Simulation summary

Compound, Symmetry, Case, Theory, Remark, Result
tetragonal ZrCuGeAs(100) slab, "P4/nmm, no. 129", ZrCuGeAs termination above ZrCuGeAs, DFT (r2SCAN), -, "Zr surface-atom displacement along the outward normal, referenced to the slab center -0.25 angstrom; Cu surface-atom displacement along the outward normal, referenced to the slab center -0.25 angstrom; Ge surface-atom displacement along the outward normal, referenced to the slab center 0.06 angstrom; As surface-atom displacement along the outward normal, referenced to the slab center 0.14 angstrom"
monoclinic InGaZnO4, "P2/m, no. 10", "nitrogen-for-oxygen substitution next to a zinc vacancy, modeled as an ordered alloy", hybrid DFT (HSE06), N_O–v_Zn(+3) can rearrange into a lower defect; the host may rearrange around N_O–v_Zn(+3); N_O–v_Zn can rearrange into a lower defect, E_b (positive if bound) for E_F = E_v + E_g/2 2.92 eV